First-principles data

Calculations on aqueous [HfCl2(OH)3(H2O)]⁻ (octahedral, singlet) with ωB97M-V/SMD//B3LYP-D4 with no outer waters yield a minimum hafnium–chlorine Wiberg bond index of 0.58, a max Wiberg BO for Hf–Cl bonds of 0.59, a smallest Hf–O(hydroxide) Wiberg bond index (WBI) of 0.78, a largest Hf–hydroxide Wiberg bond order of 0.83 and a Hf–OH2 Wiberg bond index of 0.30.